r2SCAN gives an In atom (bonded to 7 O; to 6 O without the defect; 3.15 Å from the defect) at an O vacancy with one H 3.0 Å away (charge +1; as H on metal; the missing O was bonded to 2 In and 2 Ga; the metals nearest to the vacant site are In at 2.2 Å, Ga at 2.4 Å, Ga at 2.4 Å, In at 2.8 Å and Ga at 3.4 Å) in In-Ga-O in the amorphous phase (In:Ga at. ratio 1:1) (remark: not checked against measurements; a learned potential made the glass; without the cell's charged background, about 0.2 eV higher per unit of positive charge; with the core hole its sign may differ) an initial-state In 1s binding-energy shift (relative to its element's mean in the defect-free film) of 0.38 eV and an initial-state In 1s binding-energy shift (relative to the same atom without the defect) of 0.16 eV.
HSE06 at r2SCAN's lattice gives the boron-phosphorus pair (B$_{\mathrm{Ge}}$–P$_{\mathrm{Si}}$) in zinc-blende Si$_{0.5}$Ge$_{0.5}$ (an ordered alloy, charge 0, C3v symmetry) a bond length P-B (at the defect, 64-site cell, one k-point) of 2.084 Å.
HISS predicts that N_O near the a-SiO$_{2}$/a-InGaZnO$_{4}$ interface (0.8 Å into the amorphous InGaZnO4 from interface 1, at a site bonded to 1 Ga + 1 In + 1 Si) (remark: one site in one model; a metastable level in HSE06; the glass itself may hold the carrier; includes a wider rearrangement of the stack; not converged with the cell's size; the same calculation in HSE06 missed its lab check) has a transition level above valence band of amorphous InGaZnO4 (+3/+2) of 2.95 eV and a transition level above valence band of amorphous InGaZnO4 (+2/+1) of 2.58 eV.
PBEsol predicts that the band of the antisymmetric Si-O stretch of O bonded to two Si (one mode per cell) at the reacting site after the step O-H* + SiMe3(OEt) → O-SiMe2(OEt)* + CH4 on α-cristobalite SiO2(101) with 4.9 single silanols per nm² (1.6 nm² cell) (remark: such values missed their lab check in r2SCAN+rVV10; the product may have lower forms) has a harmonic wavenumber of 1164 cm-1.
r2SCAN gives the 48 Zn atoms in Ga-Zn-O in the amorphous phase (Ga:Zn at. ratio 1:2) (defect-free, quenched sample 7) (remark: such values missed their lab check; a learned potential made the glass) a mean size of the quadrupole coupling C_Q of ⁶⁷Zn (over all) of 23.8 MHz and a mean size of the quadrupole coupling C_Q of ⁶⁷Zn (over the 45 bonded to 4 O) of 22.8 MHz.
r2SCAN+rVV10 predicts that an oxygen vacancy near the a-Al$_{2}$O$_{3}$/β-Ga$_{2}$O$_{3}$($\bar{2}$01) interface (1.0 Å into the amorphous Al2O3 from interface 2, total charge 0, reaction: the O vacancy + H2 → 2 H on its cations) (remark: one path at one site in one model; not checked against measurements) has a forward barrier of 0.91 eV, a reverse barrier of 2.76 eV and a reaction energy (final less initial state) of -1.84 eV.
LAK with a full core hole on r2SCAN geometries gives an O atom (of a hydroxyl; neighbours Zn at 1.91 Å (which has 4 O), Zn at 1.95 Å (4 O), Zn at 2.07 Å (4 O); H at 1.017 Å; 1.02 Å from the defect) at interstitial H (charge +1; as a hydroxyl; nearest metals Zn at 2.2 Å, Zn at 2.4 Å, Zn at 2.5 Å, Ga at 2.7 Å and Zn at 2.9 Å) in amorphous Ga-Zn oxide (Ga:Zn = 2:1) (remark: such values missed their lab check; a learned potential made the glass) a shift of the onset of the O K-edge absorption (relative to the same atom without the defect) of 2.27 eV and a shift of the centroid of the O K-edge absorption (relative to the same atom without the defect) of 0.93 eV.
r2SCAN predicts that S-substituted BAs (F-43m, 1.56% S occupancy on the As site, 5.7×10²⁰ cm⁻³) (periodic array of neutral dopants, at the undoped r2SCAN lattice) (remark: not checked against measurements) has a change from spin-orbit coupling in the Fermi level's depth in the band (undoped host with as many electrons in rigid bands) of -0.001 eV.
HSE06 on r2SCAN geometries predicts that an O atom (bonded to 3 In; 3.32 Å from the defect) at an O vacancy with one H 2.3 Å away (charge -1; as H on metal; the missing O was bonded to 3 In and 1 Ga; the metals nearest to the vacant site are In at 1.9 Å, In at 1.9 Å, Ga at 2.1 Å, In at 2.6 Å and Ga at 3.6 Å) in amorphous InGaZnO4 (remark: such values missed their lab check; a learned potential made the glass; it may ionize in a larger cell; metals trap two of the electrons, and in HSE06 such forms are almost never as stable as charge +1) has a quadrupole coupling C_Q of ¹⁷O of 4.94 MHz.
DD-r2SCAN predicts that titanium at the aluminum position in rhombohedral perovskite LaAlO$_{3}$ (in its lowest form at each charge) (remark: rough, as the host's stress is far from linear; not checked against measurements) has a relaxation volume (charge 0) of 9.1 Å³.
CCSD(T)//ωB97X-D3(BJ) gives the gas-phase proton-transfer reaction TaBr$_{4}$I + HI → TaBr$_{3}$I$_{2}$ + HBr (remark: the same calculation in ωB97M-V missed its lab check on activation energies; its basis overbinds saddles with such heavy atoms, so the barrier is probably too low) an activation enthalpy at 298 K (from separated reactants, singlet path) of 13.3 kJ/mol.
r2SCAN+rVV10 on rescaled r2SCAN geometries predicts that Cl$_{\mathrm{i}}$ diffusion in IrSi (Pnma) (remark: not checked against measurements; the small cell strains the interstitial, raising its energy; the small cell strains the saddle, raising its energy) has a migration barrier for diffusion in three dimensions (without zero-point energy) of 1.30 eV and a migration barrier for diffusion in three dimensions (with zero-point energy from r2SCAN) of 1.28 eV.
r2SCAN predicts that Rh on Si's site in beta-Si3N4 (P63/m) (charge +1) has a distance from Rh to N (the nearest N) of 1.82 Å, a stretching force constant between Rh and N (the nearest N) of 23.8 eV/Å², a distance from Rh to N (the 2nd to 3rd nearest N) of 1.92 Å, a stretching force constant between Rh and N (the 2nd to 3rd nearest N) of 15.3 eV/Å², a distance from Rh to N (the 4th nearest N) of 1.95 Å and a stretching force constant between Rh and N (the 4th nearest N) of 12.0 eV/Å².
r2SCAN+rVV10 on rev-vdW-DF2 geometries predicts that an ordered monolayer of the thiol C18H38S (R-SH → RS* + ½ H2, R = octadecyl) on bare Re(0001) (5.08 molecules per nm², 1 per cell) (remark: not checked against measurements) has a reaction energy per molecule (from the uncoated surface and the gas, negative if favourable) of -3.40 eV and a work function of the uncoated surface of 5.16 eV.
HSE06 on r2SCAN geometries gives an O atom (bonded to 3 Ga at 1.85 to 1.93 Å) (the higher in coupling of 2 such) in amorphous In-Ga oxide (In:Ga = 1:5) (defect-free, quenched sample 3) (remark: such values missed their lab check; a learned potential made the glass) a quadrupole coupling C_Q of ¹⁷O of 6.90 MHz.
LAK on r2SCAN geometries predicts that an O atom (bonded to 1 In and 2 Ga; 3.63 Å from the defect) at interstitial H (charge +1; as a hydroxyl; nearest metals Ga at 2.4 Å, Ga at 2.5 Å, Ga at 3.2 Å, Ga at 3.2 Å and In at 3.5 Å) in amorphous mixed oxide of indium, gallium and zinc in the atomic proportions 2:3:1 (remark: such values missed their lab check; a learned potential made the glass; includes a lasting rearrangement of the glass) has a quadrupole coupling C_Q of ¹⁷O of 5.00 MHz.
r2SCAN+rVV10//rev-vdW-DF2 predicts that the reaction SiH3Cl* → SiH2Cl* + H* on Ni/Si-terminated NiSi(111) precovered with 1.9 (Cp) per nm² (1.54 nm² cell) (remark: the same calculation in rev-vdW-DF2 missed its lab check on clean surfaces' barriers; the surface itself rearranges; it binds differently on the clean surface; the clean surface's cell may differ in width; the clean surface's value is doubtful) has an energy of the transition state less that on the clean surface, both relative to the gas of -0.25 eV.
r2SCAN gives Al on Mo's site in Mo3Si (Pm-3n) (remark: not checked against measurements) a solution energy (against bulk Al and bulk Mo) of 0.91 eV.
harmonic transition-state theory on optB88-vdW//rev-vdW-DF2 gives the reaction Rh(C2H4)2(Cp)* → Rh(cyclo[CCHCHCHCH])(C2H4)2* + H* on Rh(211) precovered with 7.9 O per nm² (1.78 nm² cell) (remark: the same calculation in rev-vdW-DF2 missed its lab check on clean surfaces' barriers; the barrier may be too high, as the path starts above the reactants' lowest state; may be too fast, as any rise to the separated fragments isn't counted) a log10 of the reaction probability per collision from the gas (300 °C, if the layer doesn't block it) of -6.4.
RPBE on r2SCAN geometries predicts that vacancy-mediated zinc diffusion in AuAl$_{2}$ (Fm$\bar{3}$m) (on Al's site, paired with a vacancy of Al, rich limits set by the pure elements or spontaneous vacancies, ignoring other compounds) (remark: the same calculation in r2SCAN missed its lab check; diffusion in real samples may be far faster) has an activation energy of diffusion with equilibrium vacancies (Au-rich) of 1.73 eV and an activation energy of diffusion with equilibrium vacancies (Al-rich) of 2.35 eV.
LAK on r2SCAN geometries predicts that a Zn atom (bonded to 5 O; to 4 O without the defect; 3.72 Å from the defect) at an O vacancy (charge +2; the missing O was bonded to 4 Zn; nearest metals Zn at 1.6 Å, Zn at 1.9 Å, Zn at 2.2 Å, Zn at 2.5 Å and Zn at 3.1 Å) in Ga-Zn-O in the amorphous phase (Ga:Zn at. ratio 1:5) (remark: such values missed their lab check; a learned potential made the glass; includes a lasting rearrangement of the glass) has a quadrupole coupling C_Q of ⁶⁷Zn of -9.7 MHz.
r2SCAN predicts that a Ga atom (bonded to 5 O; 2.05 Å from the defect) at an O vacancy (charge 0; the missing O was bonded to 3 Ga and 1 Zn; nearest metals Ga at 1.6 Å, Ga at 1.8 Å, Ga at 2.1 Å, Zn at 2.7 Å and Ga at 3.5 Å) in Ga-Zn-O in the amorphous phase (Ga:Zn at. ratio 5:1) (remark: not checked against measurements; a learned potential made the glass; with the core hole its sign may differ) has an initial-state Ga 1s binding-energy shift (relative to its element's mean in the defect-free film) of 0.37 eV and an initial-state Ga 1s binding-energy shift (relative to the same atom without the defect) of 0.30 eV.
ωB97M-V//ωB97X-D3(BJ) predicts that gaseous Ir(CO)(thf) (name: carbonyl(tetrahydrofuran)iridium) (remark: not checked against measurements) has an adiabatic electron affinity of 0.30 eV.
r2SCAN predicts that H interstitial near the Si$_{2}$N$_{2}$O–Si(001) interface (0.8 Å into the amorphous Si2N2O from interface 1, bonded to 1 Si at charge +1, bonded to 1 Si at charge -1) (remark: one site in one model; includes a wider rearrangement of the stack; the same calculation in HSE06 missed its lab check) has a transition level above valence band of Si (+1/0) of 0.40 eV and a transition level above valence band of Si (0/-1) of 0.67 eV.